Simulation summary

Q: What does HISS give for an O vacancy near the interface of amorphous La2O3 on amorphous SiO2 (0.8 Å into the amorphous La2O3 from interface 2, total charge +1, reaction: H in the O vacancy → the vacancy + H on a nearby anion) (remark: one path at one site in one model; not checked against measurements)?
A: The Ea,fwd is 1.62 eV, the activation energy for the reverse reaction, Ea,r is 0.59 eV and the ΔE = E_final − E_initial is 1.03 eV.

Task: estimate the RPBE on r²SCAN geometries result for interstitial Li in TaN (P-6m2) (remark: not checked against measurements; a structure wasn't relaxed in its final electronic state).
Answer: Li defect formation energy (reference: elemental bulk Li) 3.21 eV